Simulation summary

At the transition-state theory on optB88-vdW//r2SCAN+rVV10 level, the reaction C2H6ClOSi* + H* → C2H7ClOSi at a full inhibitor layer of dichlorodimethylsilane (bound by SiMe2Cl2 + H* → SiC2H6Cl* + HCl; 3.3 per nm²) on amorphous HfO2 with 6.7 OH per nm² (1.19 nm² cell) (remark: r2SCAN+rVV10 missed its lab check on layers' densities and losses; one patch of a glass that a learned potential made) shows an Arrhenius desorption energy E_des of the gaseous product, T = 250 °C of 0.95 eV and a 250 °C desorption rate constant of the gaseous product, as log10(k/s⁻¹) of 9.1.
At the optB88-vdW//r2SCAN+rVV10 level, MoCl5 adsorbed on a full inhibitor layer of phenol (bound by phenol → C6H5O* + ½ H2; 5.6 per nm²) on TiN(100) (clean surface) (1.78 nm² cell) (remark: not checked against measurements; its electronic state is in doubt; the adsorbed precursor is ionized, so this holds only at about one per cell) shows a non-dissociative adsorption energy (negative if bound) of -1.28 eV.